Computed values

PtSnMoS6 [P312] was studied in r2SCAN meta-GGA (remark: doubtful: it includes the strain energy of another functional's geometry), where its formation energy per atom equals -0.45 eV per atom.

Within HISS, the (010) surface of In3Ga2As4Sb [Cm] (4.2 Å film) is found to have a CBM depth below vacuum of 3.41 eV.

Within DFT (PBEsol), tetragonal Cd1 Sn4 Te5 [I4] is found to have an electronic density of states near the Fermi level (within about 0.2 eV) of 0.129 states/eV per atom.

A neutral Pt-on-Br antisite defect (Pt_Br) in orthorhombic Br2 Cl2 Cs2 Pt1 [Pmm2] (28-atom simulation cell) was studied in WC, where its total magnetic moment per cell equals 1 μB and its largest single-site spin moment (m_max) equals 0.652 μB.

Within PET-MAD-S 1.6 (machine-learned potential), a neutral missing Ga atom (v_Ga) in tetragonal Ag1 Ga1 Sc2 [P4/mmm] (pure-element reservoirs, 32-atom supercell) is found to have a ΔEf of 1.55 eV.

Within HSE06 hybrid DFT, the (110) face of orthorhombic Ag2 Bi1 Sb1 Se4 [Imma] (8.6 Å thick film) is found to have a γ_surf of 0.18 J m⁻².

Within r2SCAN meta-GGA, trigonal Ag1 Co1 H6 K2 [P3̄m1] is found to have a formation energy per atom of -0.21 eV per atom.

rhombohedral Au1 Ba2 Cu1 [R3m] was studied in DFT-LDA, where its electronic density of states near the Fermi level (within about 0.2 eV) equals 0.677 states/eV per atom and its average Fermi velocity equals 3.517 10⁵ m/s.